NiPtMnFe$_{3}$ (P4mm), (110) face, 5.4 Å film
functional: PBEsol
net magnetic moment μ: 2.23 μB per atom

Bi2O2Se (I4/mmm), As substituting for Se, 1 in 5
functional: LDA
remark: doubtful
total magnetization of the cell: 0.991 μ_B

Pb$_{2}$Pd (I4/mcm), (101) face, 8.9 Å film
functional: r2SCAN
average DOS within approximately ±0.2 eV of the Fermi level: 0.518 states/eV per atom

Mo$_{2}$W$_{5}$C$_{7}$ (Cm), neutral missing tungsten atom ($\mathrm{v_{W}}$) (site 4 of 5), 42-atom cell, from the pure elements
functional: r2SCAN+D3(BJ)
remark: doubtful: it includes the strain energy of another functional's geometry
defect formation energy: 6.17 eV

half-Heusler SnAuY, (110) face, 9.4 Å film
functional: SCAN
WF: 3.90 eV

rock-salt InN (Fm$\bar{3}$m), (001) face, 4.6 Å film
functional: PBEsol
WF: 4.29 eV

ordered AlP$_{0.5}$As$_{0.5}$ (Pmn2$_{1}$)
functional: PBE
remark: doubtful
m$_{e}$*: 0.33 m_e

ordered Cs$_{0.5}$Rb$_{0.5}$ (Pm$\bar{3}$m), (110) face, 20.3 Å film
functional: MS2
remark: doubtful: it includes the strain energy of another functional's geometry
surface energy: 0.08 J m⁻²

Zn$_{2}$CdSe$_{3}$ (P6$_{3}$mc)
functional: Stillinger-Weber (force field)
V/N: 24.3 Å³ per atom

CrMoW$_{2}$N$_{4}$ (Cm), (010) face, 4.2 Å film
functional: PBEsol
surface energy: 2.47 J m⁻²

CoKO$_{2}$ (Cmme), neutral potassium self-interstitial ($\mathrm{K_{i}}$), 32-atom cell
functional: r2SCAN
remark: doubtful
total magnetization of the cell: 0.032 μ_B
largest on-site spin moment: 2.523 μ_B

Y$_{2}$PCl$_{3}$ (P4/mmm), sulfur at the phosphorus position ($\mathrm{S_{P}}$), 1 in 4
functional: r2SCAN
average DOS within approximately ±0.4 eV of the Fermi level: 0.091 states/eV per atom